Calculated properties

- diffusion of the interstitial O along the coincidence interface of Si-terminated CoSi2(111) with two sheets of graphene, 3 surface cells on 7 of graphene, rotated 10.9°, with graphene strained by 0.1% and 0.1%: RPBE+D4 (remark: the same calculation in r2SCAN missed its lab check; an idealized interface) E_seg relative to the same defect in bulk CoSi2 (negative = bound) -1.83 eV